Calculated properties

Calculations on amorphous In_1Zn_5O_x with r²SCAN (remark: a learned potential made the glass) yield a mean In–O bond length of 2.180 Å, a mean Zn–O bond length of 2.002 Å, a ⟨CN⟩ of In of 5.36, a ⟨CN⟩ of Zn of 4.11 and a ⟨CN⟩ of O of 3.99.

With r²SCAN, we obtain for amorphous In-Ga-Zn-O (In:Ga:Zn = 4:1:1) (remark: a learned potential made the glass) a mean In–O bond length of 2.181 Å, a mean Ga–O bond length of 1.909 Å, a mean Zn–O bond length of 2.029 Å, a ⟨CN⟩ of In of 5.53, a ⟨CN⟩ of Ga of 4.51 and a ⟨CN⟩ of Zn of 4.32.

Calculations on amorphous In-Ga-Zn oxide (In:Ga:Zn = 3:1:2) with r²SCAN (remark: a learned potential made the glass) yield a mean In–O bond length of 2.181 Å, a mean Ga–O bond length of 1.888 Å, a mean Zn–O bond length of 2.011 Å, a ⟨CN⟩ of In of 5.48, a ⟨CN⟩ of Ga of 4.30 and a ⟨CN⟩ of Zn of 4.22.

With rev-vdW-DF2, we obtain for solid In(C5H6ClO2)3 (C5H6ClO2 has SMILES CC(=O)C(Cl)=C(C)[O-]) (molecular crystal, SG C2/c, 2 f.u./primitive cell, hypothetical packing modeled on the Fe analog) a mean In-O bond length of 2.157 Å, a closest intermolecular Cl···H contact of 2.72 Å, a closest intermolecular O···H contact of 2.53 Å, a shortest intermolecular H···H distance of 2.24 Å and a closest intermolecular In···C contact of 4.10 Å.

With r²SCAN, we obtain for amorphous In-Ga-Sn-Zn oxide (In:Ga:Sn:Zn = 2:1:1:2) (remark: a learned potential made the glass; not checked against measurements) a mean In–O bond length of 2.197 Å, a mean Ga–O bond length of 1.900 Å, a mean Sn–O bond length of 2.083 Å, a mean Zn–O bond length of 2.045 Å, a ⟨CN⟩ of In of 5.68 and a ⟨CN⟩ of Ga of 4.45.

With r²SCAN, we obtain for amorphous In_1Ga_2O_x (remark: a learned potential made the glass) a mean In–O bond length of 2.176 Å, a mean Ga–O bond length of 1.907 Å, a ⟨CN⟩ of In of 5.50, a ⟨CN⟩ of Ga of 4.51 and a ⟨CN⟩ of O of 3.23.

With r²SCAN, we obtain for amorphous In_1Ga_5O_x (remark: a learned potential made the glass) a mean In–O bond length of 2.179 Å, a mean Ga–O bond length of 1.903 Å, a ⟨CN⟩ of In of 5.55, a ⟨CN⟩ of Ga of 4.48 and a ⟨CN⟩ of O of 3.11.

Calculations on solid In(CH2tBu)2(acac) (CH2tBu has SMILES CC(C)(C)[CH2-]) (2 formula units per primitive cell of the P-1 molecular crystal) with rev-vdW-DF2 yield a mean In-O bond length of 2.245 Å, a mean In-C bond length of 2.193 Å, a closest intermolecular C···H contact of 2.76 Å, a shortest intermolecular H···H distance of 2.22 Å, a shortest intermolecular O···O distance of 2.95 Å and a closest intermolecular In···O contact of 2.74 Å.